Computed values

Within LDA, orthorhombic TaWMo (Fmm2) is found to have a lattice parameter a of 3.162 Å, a length of lattice vector b of 4.510 Å, a unit-cell edge length c of 13.36 Å, a volumetric mass density of 16.06 g/cc, a mean nearest-neighbour distance of 2.702 Å and a shortest interatomic distance of 2.679 Å.
A N-for-C substitution (N_C) in hexagonal Ta3AlC2 (P63/mmc) (1 out of 16) was studied in PBE, where its lattice parameter a equals 3.100 Å, its unit-cell edge length c equals 19.24 Å, its average nearest-neighbor distance at the 6-coordinate dopant site equals 2.220 Å and its per-atom volume change ΔV/V0 equals -0.134 %.
An Al-for-Si substitution (Al_Si) (site 3 of 4) in monoclinic Pt3PdSi4 (Pm) (1 out of 16) was studied in PBEsol, where its lattice parameter a equals 5.552 Å, its length of lattice vector b equals 3.586 Å, its unit-cell edge length c equals 5.957 Å, its average nearest-neighbor distance at the 8-coordinate dopant site equals 2.625 Å and its per-atom volume change ΔV/V0 equals 0.176 %.
Within PBE, rhombohedral Cd2SSe (R-3m) is found to have a lattice parameter a of 3.975 Å and a unit-cell edge length c of 19.51 Å.
Within PBE, a B-for-Ge substitution (B_Ge) in tetragonal GeSiS4 (I-4) (1 out of 5) is found to have a lattice parameter a of 5.621 Å, a unit-cell edge length c of 8.882 Å, an average nearest-neighbor distance at the 4-coordinate dopant site of 1.941 Å and a per-atom volume change ΔV/V0 of -3.836 %.
A Ga-for-Si substitution (Ga_Si) (next to 3 Si and 1 Sn) in rhombohedral SiSn (R3m) (6.25% Ga doping) was studied in PBEsol, where its lattice parameter a equals 4.203 Å, its unit-cell edge length c equals 42.12 Å, its average nearest-neighbor distance at the 4-coordinate dopant site equals 2.534 Å and its per-atom volume change ΔV/V0 equals 0.177 %.
An Al-for-Ga substitution (Al_Ga) (3-fold site) in monoclinic Ga2CS (Cm) (biaxially strained by +3.6% in the ordered crystal's own (10-10) plane, 1 out of 16) was studied in PBEsol, where its lattice parameter a equals 5.957 Å, its length of lattice vector b equals 3.625 Å, its unit-cell edge length c equals 6.355 Å, its average nearest-neighbor distance at the 3-coordinate dopant site equals 2.037 Å and its per-atom volume change ΔV/V0 equals -0.202 %.
Ti4CN (C2/m) was studied in PBE, where its lattice parameter a equals 9.842 Å, its length of lattice vector b equals 4.196 Å, its unit-cell edge length c equals 8.391 Å, its volumetric mass density equals 4.608 g/cc, its mean nearest-neighbour distance equals 2.075 Å and its ∠(a, c) of the conventional cell equals 115.2 °.